Simulation summary

With r2SCAN+rVV10, we obtain for Sn3As4 (P-43m) an n-type DOS effective mass of 0.35 m_e, a CB effective density of states at 300 K of 5.2e+18 cm^-3, an energy offset of the second conduction band from the first of 0.00 eV, a hole effective mass mh* of 0.43 m_e, a hole density-of-states effective mass of 2.7 m_e and a NV (300 K) of 1.1e+20 cm^-3.

Calculations on URb2S4 (I4/mmm) with r2SCAN+rVV10 yield an n-type DOS effective mass of 6.2 m_e, a CB effective density of states at 300 K of 3.8e+20 cm^-3, an energy offset of the second conduction band from the first of 0.00 eV, a hole effective mass mh* of 1.2 m_e, a hole density-of-states effective mass of 1.7 m_e and a NV (300 K) of 5.7e+19 cm^-3.

Calculations on BiSb3O9 (P21/m) with r2SCAN yield an n-type DOS effective mass of 2.2 m_e, a CB effective density of states at 300 K of 8.2e+19 cm^-3, an energy offset of the second conduction band from the first of 0.90 eV, a hole effective mass mh* of 7.1 m_e, a hole density-of-states effective mass of 7.0 m_e and a NV (300 K) of 4.7e+20 cm^-3.

With r2SCAN+rVV10, we obtain for K2HfSb2O6 (P-3m1) an n-type DOS effective mass of 1.2 m_e, a CB effective density of states at 300 K of 3.4e+19 cm^-3, an energy offset of the second conduction band from the first of 0.85 eV, a hole effective mass mh* of 1.4 m_e, a hole density-of-states effective mass of 1.4 m_e and a NV (300 K) of 4.1e+19 cm^-3.

With r2SCAN+rVV10, we obtain for Rb6AuH2Cl3 (C2/m) an n-type DOS effective mass of 1.8 m_e, a CB effective density of states at 300 K of 6.1e+19 cm^-3, an energy offset of the second conduction band from the first of 0.23 eV, a hole effective mass mh* of 12 m_e, a hole density-of-states effective mass of 17 m_e and a NV (300 K) of 1.8e+21 cm^-3.

Calculations on C6H18Mn2O16 (P-1) with r2SCAN+U+rVV10 yield an n-type DOS effective mass of 9.6 m_e, a CB effective density of states at 300 K of 7.4e+20 cm^-3, an energy offset of the next same-spin conduction band of 0.23 eV, an exchange splitting between the conduction band minima of the two spin channels of 0.00 eV, a hole effective mass mh* of 13 m_e and a hole density-of-states effective mass of 7.5 m_e.

With r2SCAN, we obtain for Be4KSbO7 (P63mc) an n-type DOS effective mass of 0.71 m_e, a CB effective density of states at 300 K of 1.5e+19 cm^-3, an energy offset of the second conduction band from the first of 0.03 eV, a hole effective mass mh* of 4.1 m_e, a hole density-of-states effective mass of 5.9 m_e and a NV (300 K) of 3.6e+20 cm^-3.

With r2SCAN+rVV10, we obtain for GaSc3Te6 (Cmc21) an n-type DOS effective mass of 1.3 m_e, a CB effective density of states at 300 K of 3.6e+19 cm^-3, an energy offset of the second conduction band from the first of 0.13 eV, a hole effective mass mh* of 0.48 m_e, a hole density-of-states effective mass of 0.87 m_e and a NV (300 K) of 2e+19 cm^-3.

With r2SCAN, we obtain for HfNF (P21/c) an n-type DOS effective mass of 1.7 m_e, a CB effective density of states at 300 K of 5.7e+19 cm^-3, an energy offset of the second conduction band from the first of 0.07 eV, a hole effective mass mh* of 0.86 m_e, a hole density-of-states effective mass of 4.8 m_e and a NV (300 K) of 2.6e+20 cm^-3.

With r2SCAN+rVV10, we obtain for Ag2YCl5 (C2/c) an n-type DOS effective mass of 0.44 m_e, a CB effective density of states at 300 K of 7.2e+18 cm^-3, an energy offset of the second conduction band from the first of 0.45 eV, a hole effective mass mh* of 3.4 m_e, a hole density-of-states effective mass of 3.2 m_e and a NV (300 K) of 1.5e+20 cm^-3.

Calculations on PbAtF (P4/nmm) with r2SCAN+rVV10 yield an n-type DOS effective mass of 0.44 m_e, a CB effective density of states at 300 K of 7.3e+18 cm^-3, an energy offset of the second conduction band from the first of 1.26 eV, a hole effective mass mh* of 0.80 m_e, a hole density-of-states effective mass of 0.77 m_e and a NV (300 K) of 1.7e+19 cm^-3.

With r2SCAN+U, we obtain for CoNi2Li3O6 (C2/m) an n-type DOS effective mass of 7.4 m_e, a CB effective density of states at 300 K of 5.1e+20 cm^-3, an energy offset of the next same-spin conduction band of 0.00 eV, a hole effective mass mh* of 5.9 m_e, a hole density-of-states effective mass of 6.8 m_e and a NV (300 K) of 4.5e+20 cm^-3.

Calculations on BaZnFeF7 (P21/c) with r2SCAN+U yield an n-type DOS effective mass of 43 m_e, a CB effective density of states at 300 K of 7e+21 cm^-3, an energy offset of the next same-spin conduction band of 0.00 eV, a hole effective mass mh* of 23 m_e, a hole density-of-states effective mass of 15 m_e and a NV (300 K) of 1.5e+21 cm^-3.

Calculations on NiHfCl6 (P-31c) with r2SCAN+U+rVV10 yield an n-type DOS effective mass of 28 m_e, a CB effective density of states at 300 K of 3.7e+21 cm^-3, an energy offset of the next same-spin conduction band of 0.00 eV, a hole effective mass mh* of 7.7 m_e, a hole density-of-states effective mass of 15 m_e and a NV (300 K) of 1.5e+21 cm^-3.

With r2SCAN+U, we obtain for TaU3Tl2O12 (P-1) an n-type DOS effective mass of 15 m_e, a CB effective density of states at 300 K of 1.5e+21 cm^-3, an energy offset of the next same-spin conduction band of 0.02 eV, an exchange splitting between the conduction band minima of the two spin channels of 0.01 eV, a hole density-of-states effective mass of 18 m_e and a NV (300 K) of 2e+21 cm^-3.

Calculations on CaRb2Si4O10 (P-1) with r2SCAN yield an n-type DOS effective mass of 0.50 m_e, a CB effective density of states at 300 K of 9e+18 cm^-3, an energy offset of the second conduction band from the first of 1.53 eV, a hole effective mass mh* of 11 m_e, a hole density-of-states effective mass of 11 m_e and a NV (300 K) of 9.1e+20 cm^-3.